Calculated properties

Task: estimate the DFT-HSE06 result for Be2HgSe2Te2Zn in Cm, No. 8 (remark: doubtful: it includes the strain energy of another functional's geometry).
Answer: excess enthalpy over a mechanical mixture of P3m1 Be2HgZnTe4 and P3m1 Be2HgZnSe4 22.48 meV/atom